First-principles data

Formula & Symmetry & Case & Functional & Remark & Result & experiment \\
\hline
Mg5HgO6 & P-3m1 & - & GGA-PBEsol & doubtful: the cell is unstable against strain in DFT & C11 279.4 GPa; C12 85.16 GPa; C13 79.86 GPa; C33 316.9 GPa; C44 -1462 GPa & - \\
Sr2LiO2Br & R-3m & - & SevenNet-0 (machine-learned potential) & - & formation energy -2.35 eV per atom & - \\
γ′-Ni3Al & Pm-3m & +2% uniaxial strain along [001], other dimensions held & vdW-DF2 & - & magnetic moment 0.17 μB per atom & unstrained Ni3Al (L12, Pm-3m): saturation moment per atom 0.0575 μB \\
AlRu6Si & P4/mmm & - & r²SCAN & - & formation energy 0.03 eV per atom & - \\
TaSiC2 & P63mc & - & MS-PBEl & - & density of electronic states g(E) within roughly 0.2 eV on either side of the Fermi level 0.327 states/eV per atom & - \\
AlNi2Nb & P63/mmc & - & DFT-LDA & doubtful: it includes the strain energy of another functional's geometry & formation energy -0.48 eV per atom & - \\
ordered AlSb0.5As0.5 & P-4m2 & m/n superlattice, m = 1, n = 1 & HSE & - & theoretical band gap 1.35 eV & - \\
CoRuY4 & I422 & in the unit cell of Sc4RuCo & r²SCAN & - & lowest zone-center optical phonon frequency (negative if imaginary) 80.79 cm-1 & - \\
AlGa5P4Sb2 & Pmm2 & - & r²SCAN & - & lowest zone-center optical phonon frequency (negative if imaginary) 53.52 cm-1; κl,avg (300 K) 21.31 W/m·K; direction-averaged lattice contribution to the thermal conductivity at 300 K with every element isotopically pure 21.79 W/m·K & - \\
Sn2NiCo2 & R3m & - & HSE & - & density of electronic states g(E) within roughly 0.2 eV on either side of the Fermi level 0.329 states/eV per atom & - \\
Co5Al3 & Im-3m & - & PBEsol+SOC & - & density of electronic states g(E) within roughly 0.2 eV on either side of the Fermi level 1.094 states/eV per atom; highest spin magnetic moment among all atomic sites 1.686 μB; maximum on-site orbital magnetic moment (absolute value) 0.124 μB & - \\
ZnAgAu2 & R-3m & - & r2SCAN+D3(BJ) & without LO-TO splitting & highest optical phonon frequency at Γ 203 cm-1 & - \\
V2TaSiC4 & P3m1 & - & GGA-PBEsol & - & volume per atom 11.6 Å3/atom & - \\
Zn2Cd6SSe7 & P3m1 & (0001)-plane biaxial strain: +4.5% & HSE & - & lattice parameter a 4.429 angstrom; c 26.89 angstrom; D_calc 5.054 g/cc; average nearest-neighbor distance 2.601 angstrom; shortest Cd–X distance (X in the first shell) 2.553 angstrom; maximum first-shell bond length around cadmium 2.686 angstrom & - \\
ZnVHf & P4/nmm & - & GGA-PBEsol & - & lowest zone-center optical phonon frequency (negative if imaginary) 81.16 cm-1 & - \\
Zr4AlN3 & Pm-3m & - & HSE & - & lowest zone-center optical phonon frequency (negative if imaginary) 110.8 cm-1 & - \\
CrSe & P63/mmc & - & r²SCAN & not the ground state & lowest zone-center optical phonon frequency (negative if imaginary) 126.8 cm-1 & - \\
Mo5Cu & Cmmm & - & HSE & - & formation energy 0.29 eV per atom & - \\
Pd2LaMgSi & I-4m2 & - & MACE-MPA-0 (machine-learned potential) & - & lowest zone-center optical phonon frequency (negative if imaginary) 66.56 cm-1 & - \\
Ca2RuH6 & Fm-3m & - & GGA-PBEsol & - & conduction-band effective mass 0.66 m_0 & - \\
TaLuO4 & I41/a & - & DFT-LDA & doubtful: it includes the strain energy of another functional's geometry & formation energy -3.60 eV per atom & - \\
CuIrLa & Imma & - & r²SCAN & - & D_calc 11.91 g/cc; average nearest-neighbor distance 2.752 angstrom; lattice parameter a 5.018 angstrom; unit-cell edge length b 5.680 angstrom; c 7.723 angstrom; average distance from the Cu site to its 6 nearest neighbors 2.640 angstrom & - \\
In4NAs3 & Amm2 & -2.25% biaxial strain in the (001) plane & GGA-PBEsol & - & volume per atom 24.1 Å3/atom & - \\
Sn2AlZn3Y3La3 & Imm2 & in the unit cell of La3Y3Zn3AlGa2 & GGA-PBEsol & - & theoretical band gap 0.00 eV & - \\
Hg2CdMg2Te5 & R3m & - & PET-MAD-S 1.6 (machine-learned potential) & - & bulk modulus B 37 GPa & - \\
Ir6SiGe & I-42m & +2.25% uniaxial strain along [001], other dimensions held & r2SCAN-L & - & density of electronic states g(E) within roughly 0.2 eV on either side of the Fermi level 0.617 states/eV per atom; energy relative to the unstrained structure 9.674 meV/atom; σ (uniaxial, tension positive) 9.725 GPa & - \\
AgPdHf2 & P4/mmm & - & HSE & - & formation energy -0.26 eV per atom & - \\
AlScIn2As4 & R3m & - & r2SCAN+D3(BJ)-ATM & - & reciprocal of the direction-averaged inverse hole effective mass 0.309 m_0 & - \\
BiInRb2I6 & R-3 & (11-20)-plane biaxial strain: -3.6% & r²SCAN & - & volume per atom 46.8 Å3/atom & - \\
RhPtMo2 & P4/mmm & - & optB88-vdW & - & volume per atom 15.1 Å3/atom & - \\
CaCs2Cl2I2 & I4/mmm & uniaxial strain ε = +3% along [100] & B3PW91 & - & theoretical minimum vertical band gap 5.746 eV & - \\
GaB4As4Sb & Imm2 & - & PET-MAD-S 1.6 (machine-learned potential) & - & G_Hill 88.94 GPa; modulus of elasticity (Hill average) 209.8 GPa; Voigt-Reuss-Hill Poisson ratio ν_VRH 0.179; empirical Vickers hardness estimate 13.43 GPa; aggregate compressional wave velocity VP 6.437 km s⁻¹; aggregate shear-wave velocity VS 4.023 km s⁻¹ & - \\